Calculated properties

## w-AlN, substitutional calcium on the aluminum site paired with substitutional gallium on the aluminum site, charge +1, spin 1, about C1 symmetry, nucleus: Al with 4 N at 1.85 to 1.90 Å, 1.9 Å from the atom with the most spin
r2SCAN on HSE06 geometries results
²⁷Al nuclear quadrupole coupling constant (NQCC): 5.70 MHz
Voronoi atomic spin population ρ: -0.006 electrons

## alpha-Al2O3 in R-3c, #167, substitutional zirconium on the aluminum site paired with the hydrogen interstitial, charge +1, spin 1/2, about C1 symmetry, nucleus: Al with 6 O at 1.88 to 1.94 Å and 1 H at 1.95 Å, 1.95 Å from the atom with the most spin
DD-PBE0 on HSE06 geometries results
remark: this charge is never the stable one
²⁷Al nuclear quadrupole coupling constant (NQCC): 1.15 MHz
Voronoi atomic spin population ρ: -0.004 electrons